Calculated properties

Compound	Space group	Case	Functional	Result
TaWTe8	P422, no. 89	-1% [001] uniaxial strain	PBE	electronic density of states near the Fermi level (within about 0.2 eV) 0.396 states/eV per atom; strain energy per atom 1.026 meV atom⁻¹; applied uniaxial stress (σ > 0 for tension) -0.913 GPa
D023 ZrAl3	I4/mmm	-	TPSS	electronic density of states near the Fermi level (within about 0.2 eV) 0.271 states/eV per atom
Te2Nb2O9	Fdd2, no. 43	-	MACE-MPA-0 (machine-learned potential)	lowest zone-center optical phonon frequency (negative if imaginary) -35.85 cm⁻¹
ZnGeO2	Cm, no. 8	-	rev-vdW-DF2	E_f -1.28 eV atom⁻¹